{"compound": "IrB4", "space_group": "R-3m", "method": "r2SCAN", "ρ [g cm⁻³]": 9.321, "⟨dNN⟩ [Å]": 1.784, "unit-cell edge length a [Å]": 3.047, "c-axis lattice parameter [Å]": 15.65, "mean bond length between the Ir site and its 8 nearest neighbours [Å]": 2.208}
{"compound": "Nd3SiN", "space_group": "Pm-3m", "method": "PBEsol", "ρ [g cm⁻³]": 7.309, "⟨dNN⟩ [Å]": 2.577, "unit-cell edge length a [Å]": 4.760, "mean bond length between the Si site and its 12 nearest neighbours [Å]": 3.366}
{"compound": "Ag2MnPbS4", "space_group": "I-42m", "method": "r2SCAN", "ρ [g cm⁻³]": 5.218, "⟨dNN⟩ [Å]": 2.396, "unit-cell edge length a [Å]": 5.907, "c-axis lattice parameter [Å]": 11.05, "mean bond length between the S site and its 4 nearest neighbours [Å]": 2.515}
{"compound": "Mg2NbN3", "space_group": "Cmcm", "method": "r2SCAN", "ρ [g cm⁻³]": 4.148, "⟨dNN⟩ [Å]": 2.008, "unit-cell edge length a [Å]": 10.58, "length of lattice vector b [Å]": 6.388, "c-axis lattice parameter [Å]": 4.347, "average distance between Nb and its 4 nearest neighbours [Å]": 2.018}
{"compound": "La2Sr2S3OCl2", "space_group": "Pm", "method": "PBEsol", "ρ [g cm⁻³]": 2.950, "⟨dNN⟩ [Å]": 2.656, "unit-cell edge length a [Å]": 7.827, "length of lattice vector b [Å]": 4.274, "c-axis lattice parameter [Å]": 10.89, "lattice parameter β (conventional cell) [°]": 100.7}
{"compound": "SrGeAs2O8", "space_group": "C2/m", "method": "r2SCAN", "ρ [g cm⁻³]": 4.617, "unit-cell edge length a [Å]": 7.983, "length of lattice vector b [Å]": 5.335, "c-axis lattice parameter [Å]": 7.415, "lattice parameter β (conventional cell) [°]": 93.97, "mean bond length between the Sr site and its 10 nearest neighbours [Å]": 2.821}
{"compound": "Ge2S3", "space_group": "R-3", "method": "r2SCAN+rVV10", "ρ [g cm⁻³]": 3.774, "⟨dNN⟩ [Å]": 2.402, "unit-cell edge length a [Å]": 6.089, "mean bond length between the S site and its 3 nearest neighbours [Å]": 2.414}
{"compound": "CoNiCu2", "space_group": "I-4m2", "method": "r2SCAN", "ρ [g cm⁻³]": 9.087, "⟨dNN⟩ [Å]": 2.503, "unit-cell edge length a [Å]": 3.569, "c-axis lattice parameter [Å]": 7.021, "mean bond length between the Co site and its 12 nearest neighbours [Å]": 2.510}
{"compound": "MgZn4S4Se", "space_group": "R3m", "method": "r2SCAN", "ρ [g cm⁻³]": 3.942, "⟨dNN⟩ [Å]": 2.362, "unit-cell edge length a [Å]": 3.876, "c-axis lattice parameter [Å]": 47.89, "mean bond length between the Mg site and its 4 nearest neighbours [Å]": 2.471}
{"compound": "Lu4C2SbAs", "space_group": "P-6m2", "method": "r2SCAN", "ρ [g cm⁻³]": 9.857, "⟨dNN⟩ [Å]": 2.574, "unit-cell edge length a [Å]": 3.576, "c-axis lattice parameter [Å]": 14.01, "mean bond length between the Lu site and its 3 nearest neighbours [Å]": 2.433}
{"compound": "Al2SiSe", "space_group": "I-42d", "method": "r2SCAN", "ρ [g cm⁻³]": 2.861, "⟨dNN⟩ [Å]": 2.445, "unit-cell edge length a [Å]": 5.697, "c-axis lattice parameter [Å]": 11.52, "mean bond length between the Se site and its 4 nearest neighbours [Å]": 2.544}
{"compound": "Al3BAs4", "space_group": "Amm2", "method": "r2SCAN", "ρ [g cm⁻³]": 3.951, "⟨dNN⟩ [Å]": 2.281, "unit-cell edge length a [Å]": 3.854, "length of lattice vector b [Å]": 7.747, "c-axis lattice parameter [Å]": 11.02, "average distance from the As site to its first coordination shell [Å]": 2.337}